Computed values

Calculations on LiRaBr3 (space group I4/mcm) with r2SCAN+rVV10 yield a mass per unit volume of 5.50 g cm⁻³, a ΔE vs. competing phases of 24 meV atom⁻¹ and a cohesion energy of 3.72 eV per atom.
Calculations on cubic CsGeCl3 (space group Pm-3m) with r2SCAN+rVV10 yield a mass per unit volume of 3.61 g cm⁻³, a ΔE vs. competing phases of 20 meV atom⁻¹ and a cohesion energy of 3.33 eV per atom. As measured, CsGeCl3 (hexagonal) has a density of 3.15 g/cm³ (298 K).
With r2SCAN+rVV10, we obtain for HgSnS3 (space group C222_1) a mass per unit volume of 5.25 g cm⁻³, a ΔE vs. competing phases of 78 meV atom⁻¹ and a cohesion energy of 3.02 eV per atom.
Calculations on YB3O6 (space group C2/c) with r2SCAN+rVV10 yield a mass per unit volume of 3.81 g cm⁻³, a ΔE vs. competing phases of 4 meV atom⁻¹ and a cohesion energy of 7.01 eV per atom.
With r²SCAN, we obtain for Ti2InC MAX phase a mass per unit volume of 6.15 g cm⁻³, a ΔE vs. competing phases of -42 meV atom⁻¹, a cohesion energy of 5.64 eV per atom and a D(EF) of 0.28 per eV per atom. In experiments on it, the density is 6.19 g/cm³ (X-ray diffraction).
With r²SCAN, we obtain for BiGaO3 (space group Cm) a mass per unit volume of 8.33 g cm⁻³, a ΔE vs. competing phases of 28 meV atom⁻¹ and a cohesion energy of 4.40 eV per atom.
With r²SCAN, we obtain for LiYSi (space group P-6m2) a mass per unit volume of 3.47 g cm⁻³, a ΔE vs. competing phases of 62 meV atom⁻¹, a cohesion energy of 4.06 eV per atom and a D(EF) of 0.20 per eV per atom.
Calculations on ordered BiOI0.5Cl0.5 (space group P4mm) with r2SCAN+D4 yield a mass per unit volume of 7.76 g cm⁻³ and a ΔE vs. competing phases of 12 meV atom⁻¹.
With r²SCAN, we obtain for Li13Pb3 (space group R-3m) a mass per unit volume of 3.95 g cm⁻³, a cohesion energy of 2.13 eV per atom and a D(EF) of 0.27 per eV per atom.
With GGA-PBEsol, we obtain for Li2MgCl4 (space group Pmn2_1) a mass per unit volume of 1.80 g cm⁻³.
Calculations on K2IrH6 (space group Fm-3m) with r²SCAN yield a mass per unit volume of 3.35 g cm⁻³ and a cohesion energy of 2.77 eV per atom.
Calculations on MoReB2 (space group I4_1md) with r²SCAN yield a mass per unit volume of 12.45 g cm⁻³, a ΔE vs. competing phases of 143 meV atom⁻¹, a cohesion energy of 6.69 eV per atom and a D(EF) of 0.58 per eV per atom.
With r²SCAN, we obtain for antifluorite Na2Te a mass per unit volume of 2.99 g cm⁻³, a ΔE vs. competing phases of -217 meV atom⁻¹ and a cohesion energy of 2.60 eV per atom. Experimentally, Na2Te (Fm-3m) has a density of 2.9 g/cm³ and a cohesive energy of 2.52 eV per atom (heats of formation).
Calculations on KNaTe2 (space group P63/mmc) with r2SCAN+rVV10 yield a mass per unit volume of 3.56 g cm⁻³, a ΔE vs. competing phases of 58 meV atom⁻¹ and a cohesion energy of 2.66 eV per atom.
With r²SCAN, we obtain for CsLiS (space group P4/nmm) a mass per unit volume of 3.65 g cm⁻³, a ΔE vs. competing phases of -12 meV atom⁻¹ and a cohesion energy of 3.12 eV per atom.
With GGA-PBEsol, we obtain for Mg2Ir3As (space group P6_3/mmc) a mass per unit volume of 12.28 g cm⁻³ and a D(EF) of 0.54 per eV per atom.
Calculations on Be2B3P7O24 (space group P2) with r2SCAN+rVV10 yield a mass per unit volume of 2.73 g cm⁻³, a ΔE vs. competing phases of 40 meV atom⁻¹ and a cohesion energy of 5.82 eV per atom.
Calculations on wurtzite CuH with r²SCAN yield a mass per unit volume of 6.81 g cm⁻³, a ΔE vs. competing phases of 116 meV atom⁻¹ and a cohesion energy of 3.00 eV per atom. In the lab, CuH (P63mc) shows a density of 6.41 g/cm³ (wurtzite).
Calculations on Ba4Ti3Si3O16 (space group Pc) with r²SCAN yield a mass per unit volume of 4.37 g cm⁻³, a ΔE vs. competing phases of 19 meV atom⁻¹ and a cohesion energy of 6.44 eV per atom.
With r2SCAN+rVV10, we obtain for Ba2Bi2Te (space group Immm) a mass per unit volume of 6.88 g cm⁻³, a cohesion energy of 3.50 eV per atom and a D(EF) of 0.267 per eV per atom.
Calculations on RbY2CuS4 (space group Cmcm) with r²SCAN yield a mass per unit volume of 4.04 g cm⁻³, a ΔE vs. competing phases of -24 meV atom⁻¹ and a cohesion energy of 5.01 eV per atom.
Calculations on Nd2TiO2Se3 (space group C2/m) with r²SCAN yield a mass per unit volume of 5.91 g cm⁻³ and a ΔE vs. competing phases of 34 meV atom⁻¹.
Calculations on Ca3AsCl3 (space group Pm-3m) with r²SCAN yield a mass per unit volume of 2.64 g cm⁻³, a ΔE vs. competing phases of -27 meV atom⁻¹ and a cohesion energy of 4.17 eV per atom.
Calculations on RbF (space group F-43m) with r²SCAN yield a mass per unit volume of 2.90 g cm⁻³, a ΔE vs. competing phases of 122 meV atom⁻¹ and a cohesion energy of 3.56 eV per atom. In the lab, RbF (NaCl structure, Fm-3m) shows a cohesive energy of 3.54 eV per atom. In the lab, RbF (rock salt, Fm-3m) shows a density of 3.843 g/cm³ (polycrystal).
Calculations on AgBi2 (space group I4/mcm) with r2SCAN+rVV10 yield a mass per unit volume of 11.16 g cm⁻³, a ΔE vs. competing phases of 147 meV atom⁻¹, a cohesion energy of 2.61 eV per atom and a D(EF) of 0.39 per eV per atom.
Calculations on Ti5AlSb2 (space group I4/mcm) with r²SCAN yield a mass per unit volume of 5.95 g cm⁻³, a ΔE vs. competing phases of -33 meV atom⁻¹, a cohesion energy of 4.58 eV per atom and a D(EF) of 0.69 per eV per atom.
Calculations on NaYTiO4 (space group P-421m) with r²SCAN yield a mass per unit volume of 4.25 g cm⁻³, a ΔE vs. competing phases of 16 meV atom⁻¹ and a cohesion energy of 6.30 eV per atom.
With r2SCAN+rVV10, we obtain for CsScBr3 (space group P6_3/mmc) a mass per unit volume of 4.36 g cm⁻³, a ΔE vs. competing phases of -3 meV atom⁻¹, a cohesion energy of 3.83 eV per atom and a D(EF) of 0.38 per eV per atom.
With r²SCAN, we obtain for hexagonal ZnTiO3 a mass per unit volume of 5.20 g cm⁻³, a ΔE vs. competing phases of 9 meV atom⁻¹ and a cohesion energy of 5.59 eV per atom. As measured, it has a density of 5.16 g/cm³.
With r²SCAN, we obtain for AgPbMgF7 (space group Pnma) a mass per unit volume of 5.02 g cm⁻³, a ΔE vs. competing phases of 36 meV atom⁻¹ and a cohesion energy of 3.79 eV per atom.
Calculations on RbMoO3(OH) (space group P1) with r²SCAN yield a mass per unit volume of 3.93 g cm⁻³, a ΔE vs. competing phases of 62 meV atom⁻¹ and a cohesion energy of 4.79 eV per atom.
Calculations on CsAu2Zn (space group R-3m) with r2SCAN+rVV10 yield a mass per unit volume of 8.56 g cm⁻³, a ΔE vs. competing phases of 68 meV atom⁻¹, a cohesion energy of 2.77 eV per atom and a D(EF) of 0.25 per eV per atom.